First-principles data

r2SCAN+rVV10 run on AsGa2InP2 (Imm2) finished: net magnetic moment = 0.00 μB/atom
r2SCAN+D4 run on Br3Sb4 (P-1) finished: net magnetic moment = 0.00 μB/atom
r2SCAN+D4 run on Hg2SbF7 (Cmcm) finished: net magnetic moment = 0.00 μB/atom
r2SCAN+rVV10 run on Ag7AlAuCu2O2 (P3m1) finished: net magnetic moment = 0.00 μB/atom
r2SCAN run on BaGa6 (P4/mmm) finished: net magnetic moment = 0.00 μB/atom
r2SCAN run on BaLiSn3 (I-4m2) finished: net magnetic moment = 0.00 μB/atom
r2SCAN run on Li2Pt2Sn (P3m1) finished: net magnetic moment = 0.00 μB/atom
r2SCANh run on BaNaP (P-62m) finished: net magnetic moment = 0.00 μB/atom
PBEsol run on Ca2Pd (P-62m) finished: net magnetic moment = 0.00 μB/atom
r2SCAN run on L12 Al3Ho (remark: 4f moments left out) finished: net magnetic moment = 0.00 μB/atom
r2SCAN run on KMn2SbSe (I4mm) finished: net magnetic moment = 0.00 μB/atom
PBE run on Ag2Au2Ba3Li2 (I4/mmm) finished: net magnetic moment = 0.00 μB/atom
r2SCAN run on Se4Tl3 (Fd-3m) finished: net magnetic moment = 0.00 μB/atom
r2SCAN+rVV10 run on Sc4OSe5 (C2/m) finished: net magnetic moment = 0.00 μB/atom
r2SCAN+rVV10 run on ClF2GeTl (P21/m) finished: net magnetic moment = 0.00 μB/atom
r2SCAN run on Hg2MoO8Te2 (C2/c) finished: net magnetic moment = 0.00 μB/atom